First-principles data

| Compound | Symmetry | Case | Method | Remark | Result |
|---|---|---|---|---|---|
| low-density amorphous InGaZnO$_{4}$ (5.24 g/cm³) | - | Zn atom (bonded to 4 O and 1 H; to 4 O without the defect; 1.76 Å from the defect) at an O vacancy holding two H (charge 0; as two H on metals; the missing O was bonded to 2 In and 2 Zn; nearest metals In at 1.9 Å, In at 2.2 Å, Zn at 2.3 Å, Zn at 2.3 Å and Ga at 3.4 Å) | LAK on r²SCAN geometries | such values missed their lab check; a learned potential made the glass | quadrupole coupling C_Q of ⁶⁷Zn 29.0 MHz |
| solid Mo(C10H9)(allyl)(CO)2 (C10H9 has SMILES Cc1cc2cccc[c-]2c1) | - | crystalline molecular solid, P21/c symmetry, primitive-cell Z = 4 | r²SCAN+rVV10//rev-vdW-DF2 | the same calculation in rev-vdW-DF2 missed its lab check on differences between like compounds | static sublimation energy (no vibrations) 118.1 kJ/mol; sublimation enthalpy at 298 K (estimated as the static energy minus 2RT) 113.1 kJ/mol |
| magnesium oxide (MgO) | No. 225 | Al-on-Mg substitution ($\mathrm{Al_{Mg}}$), charge state +1, free-carrier scattering neglected | r²SCAN + T-matrix and Boltzmann transport | this method missed its lab check on dopants that give free carriers; the defect's scattering is probably a little low | lattice thermal conductivity at 300 K (1e17 defects/cm³) 53.8 W/(m K); lattice thermal conductivity at 300 K (1e18 defects/cm³) 53.7 W/(m K); lattice thermal conductivity at 300 K (1e19 defects/cm³) 53.3 W/(m K); lattice thermal conductivity at 300 K (1e20 defects/cm³) 49.9 W/(m K); lattice thermal conductivity at 300 K (1e21 defects/cm³) 36.1 W/(m K) |
| decomposition of surface-bound CF$_{2}$ to surface-bound CF and fluorine adatom on W(110) | - | - | harmonic transition-state theory on RPBE//rev-vdW-DF2 | no saddle, as the path falls straight to the products | log10 of the forward rate constant in s⁻¹ (200 °C) 13.0; log10 of the forward rate constant in s⁻¹ (300 °C) 13.1; log10 of the forward rate constant in s⁻¹ (400 °C) 13.1; log10 of the backward rate constant in s⁻¹ (300 °C, per site at unit coverages) -8.1 |
| the reaction Mo(EtCp)* + O* → Mo(cyclo[C(CHCH3)CHCHCHCH])* + OH* on Mo(110) | - | - | rev-vdW-DF2 | this method puts whole depositions too far uphill | reaction energy (each species adsorbed separately) 0.49 eV |
| In-doped wurtzite AlN with In on 25% of cation sites, confined to alternate (0001) planes | - | Al$_{36}$In$_{12}$N$_{48}$ periodic cell, no epitaxial constraint, relaxed lattice | r²SCAN+rVV10 | not checked against measurements | lattice constant a 3.205 Å; lattice constant c 5.193 Å |
| clean Si(001)-2×1 with a single As atom at the nearest non-bonded equivalent surface site | - | reaction Si2H6(g) → Si2H5* + H* (dissociative adsorption) at the two atoms of one dimer (bare Si and bare Si), lateral cell area of 2.36 nm² | r²SCAN+rVV10 | - | zero-point correction to the activation barrier (from the adsorbed state) -0.02 eV; zero-point correction to the transition-state energy (relative to the separated reactants) 0.00 eV; zero-point correction to the adsorption energy before reaction 0.02 eV; zero-point correction to the reaction energy (from the separated reactants to the product) 0.04 eV |
| Cu(hfac)2 adsorbed on Cu(111) | - | hfac: hexafluoroacetylacetonate | r²SCAN+rVV10//rev-vdW-DF2 | the same calculation in rev-vdW-DF2 missed its lab check | adsorption energy (negative if bound) -2.08 eV; formation energy (against Cu(s), H2O(g), CH4(g), HF(g) and H2(g)) 19.84 eV |
| gas-phase dissociative electron attachment e⁻ + La(iPr-fmd)2 → La(iPr-fmd)⁻ + iPr-fmd | - | iPr-fmd: N,N'-diisopropylformamidinato | r²SCAN-D4//ωB97X-D3(BJ) | not checked against measurements | thermochemical threshold energy at 0 K 4.12 eV |
| O$_{2}$ adsorbed on amorphous SiO$_{2}$ with 2.1 OSiMe3 and 2.1 OH per nm² | - | coverage 0.69 per nm², reacted: CH3O2 (with CH3 from the surface, on Si) | HSE06-D3//r²SCAN+rVV10 | not checked against measurements; one small patch, and a learned potential made the glass; the surface is metastable, as it has a lower form; other products may be lower | reactive adsorption energy from the gas (negative if exothermic) -1.67 eV |
| isolated neutral P–Zn diatomic system | - | collision treated classically, repulsive wall only, lowest state found, as a function of relative translational energy | scalar-relativistic Hartree-Fock | not checked against measurements | momentum-transfer cross section (at 100 eV) 3.05 Å²; momentum-transfer cross section (at 300 eV) 1.80 Å²; momentum-transfer cross section (at 1000 eV) 0.933 Å²; momentum-transfer cross section (at 3000 eV) 0.436 Å² |
| diamond-cubic germanium | No. 227 | native Ge interstitial ($\mathrm{Ge_{i}}$), at the measured lattice, charge +1, spin 1/2, about Cs symmetry, nucleus: Ge with 4 Ge at 2.41 to 2.45 Å, 2.41 Å from the atom with the most spin | PBEsol on HSE06 geometries | this charge is never the stable one | net spin on the atom (in its Voronoi cell) 0.047 electrons |